Calculated properties

1. Sc₆Ni₅Rh [Cmmm, No. 65]: r2SCAN heat of formation -0.56 eV per atom
2. Ag3PuF8 [C2/m]: r2SCAN+U heat of formation -2.35 eV per atom
3. LaY3Al8 [R3m]: r2SCAN heat of formation -0.56 eV per atom
4. Y₃CoRu₂ [P4/mmm, No. 123]: r2SCAN heat of formation -0.24 eV per atom
5. Mg₃Zn₂In [Cmmm, No. 65]: r2SCAN heat of formation -0.06 eV per atom
6. Sr₁₁Sb₁₀ [I4/mmm, No. 139]: r2SCAN+rVV10 heat of formation -1.19 eV per atom
7. C₂₈H₃₄CuN₄O₆ [P1̄, No. 2]: r2SCAN+rVV10 heat of formation -0.23 eV per atom
8. CaAuIn6 [P4/mmm]: r2SCAN heat of formation -0.29 eV per atom
9. ZrH2Po [R3m]: r2SCAN heat of formation -0.52 eV per atom
10. K₃Ac₃ZrS₈ [R3̄m, No. 166]: r2SCAN+rVV10 heat of formation -2.09 eV per atom
11. C₁₄H₁₅N₅O₆ [Pc, No. 7]: r2SCAN+rVV10 heat of formation -0.23 eV per atom
12. KNbS3 [P21/m]: r2SCAN+rVV10 heat of formation -1.26 eV per atom
13. Ba₆AsSe₂I₃ [C2/m, No. 12]: r2SCAN+rVV10 heat of formation -1.94 eV per atom
14. Sc₃CuGa₃Ge₂ [P6̄2m, No. 189]: r2SCAN heat of formation -0.64 eV per atom
15. Gd(NO3)3·6H2O [P-1]: r2SCAN+rVV10 heat of formation -1.09 eV per atom; vs measured: formation enthalpy -3059.8 kJ/mol for Gd(NO3)3(H2O)6 (hexahydrate)
16. RbSbH₂Cl₈ [P1̄, No. 2]: r2SCAN+rVV10 heat of formation -1.09 eV per atom